Simulation summary

Compound, Case, Functional, Remark, Molecular adsorption energy (negative if bound) [eV]
methylated a-SiO2 (SiOCH model) with 2.8 Si-CH3 and 1.4 OH per nm², "benzenethiol adsorbed, 1.45 nm² cell", r²SCAN+rVV10, not checked against measurements; one patch of a glass that a learned potential made; the slab may have a lower form, -0.81
a-Al2O3 (7.2 OH/nm²), "bis(tert-butylimido)bis(dimethylamido)molybdenum adsorbed on a full inhibitor layer of bis(dimethylamino)dimethylsilane (bound by SiMe2(NMe2)2 + H* → SiC4H12N* + C2H7N; 1.8 per nm²), 1.11 nm² cell", rev-vdW-DF2//r²SCAN+rVV10, not checked against measurements; crowded by its periodic images; one patch of a glass that a learned potential made; the slab has a lower form, -0.57